La2FeMo3C4 (C222) was studied in LDA (remark: doubtful: it includes the strain energy of another functional's geometry), where its ΔE_mix vs. I4/mmm LaFe2C2 and I4/mmm LaMo2C2 equals 39.10 meV/atom.